{"compound": "KLaPo2", "space_group": "R-3m", "method": "r2SCAN+rVV10", "formation energy [eV per atom]": -1.48}